compound; case; theory; remark; mean defect-induced chemical shift of the titanium 2p binding energy (initial state, 4 atoms, lower-valued of 2 environments at 2.2 Å from the defect centre) [eV]; mean initial-state Ti 2p core-electron binding energy shift (ΔCEBE) induced by the defect on 2 atoms lying 2.2 Å from its centre, the higher in value of 2 classes at that radius [eV]; initial-state ΔBE(N 1s) due to the defect (avg. of 10 atoms, 3.0 Å from defect center) [eV]
amorphous HfO2 between TiN(001) electrodes with 5.2 more O per nm²; "O on N's site (4.3 Å into the electrode from the electrode's outer plane; nearest its centre are O at 0.0 Å, Ti at 2.2 Å and Ti at 2.2 Å) in a stack"; PBEsol on r2SCAN geometries; "atoms' shifts narrowly missed their lab check; one small model of the interface; the stack has a lower, rebuilt form"; 0.02; 0.15; 0.06